Calculated properties

Crystal  Symmetry  System  Method  Remark  Result  observed
RhCo₆Pt  P-6m2  -  DFT-PBEsol  -  C13 147.6 GPa; C33 460.1 GPa; C44 105.6 GPa; largest atomic spin magnetic moment 1.753 μB; ν_VRH 0.309; aggregate compressional wave velocity VP 5.745 km s⁻¹  -
BaYbFe₄O₇  I-4  -  DFT-r2SCAN  -  E_f -2.15 eV atom⁻¹  -
Y₅Rh₂O₁₂  C2/m  -  DFT-PBEsol  doubtful: the smearing may have much effect on the result  net magnetization 0.15 μ_B/atom  -
ordered CuAl₀.₅Ga₀.₅Te₂  Pc  -  DFT-r2SCAN  -  E_f -0.39 eV atom⁻¹  -
RbMg₄Sb₃  P4/mmm  +1% strain along [001], no Poisson relaxation  AM05  -  effective mass of electrons 0.38 m0  -
Sr₄PbSeI₂  P2/m  -  DFT-HSE06  -  theoretical band-gap energy 0.32 eV  -
HgF  F-43m  -  HSE06+D3(BJ)  doubtful: it includes the strain energy of another functional's geometry  E_f -0.73 eV atom⁻¹  Hg2F2 (I4/mmm): formation enthalpy -485 kJ/mol (298 K)
SrMgAg₂Au₃  C2  using the CaMgAg₂Au₃ cell parameters  HSE12s  -  theoretical band-gap energy 0.00 eV  -
Sc₃TiPd₁₂  P-3m1  -  SevenNet-0 (machine-learned potential)  -  atomic volume 15.9 Å³/atom  -
C₁₂H₁₆Cl₂AuN₄O₂  P-1  -1.6% (001) biaxial strain  r2SCAN+D3(BJ)  -  total energy per atom referenced to zero strain 0.298 meV per atom; average in-plane stress (tensile positive) -0.349 GPa  -
ordered Cs₀.₅Rb₀.₅Ag₃Te₂  C2/m  +1.6% [001] uniaxial strain  DFT-HSE06  -  lattice parameter a 17.96 angstrom; cell length b 6.126 angstrom; c-axis length 10.83 angstrom; theoretical density 4.764 g/cm³; mean nearest-neighbor separation 2.875 angstrom; shortest Ag nearest-neighbour distance 2.665 angstrom  -
Al2NbW5  Cmmm  -  PET-MAD-S 1.6 (machine-learned potential)  -  E_f 0.11 eV atom⁻¹  -